Computed values

Q³ α-cristobalite SiO$_2$(101) surface (4.9 SiOH nm⁻²), band of the symmetric C-H stretch of CH3 bonded to O (one mode per cell) at the reacting site after the step O-H* + Hf(MeCp)2Me(OMe) → O-Hf(MeCp)2(OMe)* + CH4, cell area 1.6 nm² by r2SCAN+rVV10 (remark: such values missed their lab check in r2SCAN+rVV10; the product may have lower forms) => harmonic wavenumber 2977 cm-1, anharmonic wavenumber (Morse estimate) 2847 cm-1, harmonic wavenumber with D in place of H 2133 cm-1
Si(001)-(2×1) surface terminated with hydrogen except at the reaction site, band of the bend of GeH bonded to Ge and two Si (2 modes per cell) at the reacting site after the step SiH4(g) → SiH3* + H* (at the two atoms of one dimer (bare Ge and bare Ge)), cell area 2.4 nm² by rev-vdW-DF2 (remark: the product may have lower forms) => harmonic wavenumber (intensity-weighted mean) 540 cm-1
β-Si$_3$N$_4$(0001) with 6.0 NH$_2$/nm² and 6.0 NH/nm², band of the antisymmetric N-H stretch of weakly hydrogen-bonded NH2 bonded to Si (2 modes per cell) at the reacting site after the step N-H* + Hf(MeCp)2Me(OMe) → N-Hf(MeCp)2(OMe)* + CH4, cell area 1.5 nm² by GGA-PBEsol (remark: such values missed their lab check in r2SCAN+rVV10; the product may have lower forms) => harmonic wavenumber (intensity-weighted mean) 3490 cm-1
hydroxylated m-HfO$_2$(-111) with 2.3 terminal and 2.3 bridging OH groups per nm², band of the bend of OH bonded to two Hf (the lower in wavenumber of 2 such; one mode per cell) at the reacting site before the step OH* + aniline → NHPh* + H2O, cell area 1.3 nm² by r2SCAN+rVV10 (remark: such values missed their lab check in r2SCAN+rVV10) => harmonic wavenumber 943 cm-1, harmonic wavenumber with D in place of H 686 cm-1
hydroxylated α-Al2O3(0001), with 15.3 bridging OH per nm², band of the antisymmetric Mo-F stretch of F bonded to Mo (mixed with the Mo-O stretch of OH bonded to Mo; bend of OH bonded to two Al; the higher in wavenumber of 2 such; one mode per cell) at the reacting site after the step O-MoF5* + H2O → O-MoF4(OH)* + HF (earlier: MoF6 binds at O-H and loses F as HF), 1.4 nm² cell by r2SCAN+rVV10 (remark: such values missed their lab check in r2SCAN+rVV10; the product may have lower forms; less sure, as it couples to atoms that were held) => harmonic wavenumber 670 cm-1, harmonic wavenumber with D in place of H 660 cm-1